Calculated properties

SiHCl3 on the Si-terminated C49-TiSi2(021) surface (a < c < b) | rev-vdW-DF2 | r_max(Cl–Si), adsorbate-internal bonds: 2.05 Å | intra-adsorbate Si–H bond length: 1.48 Å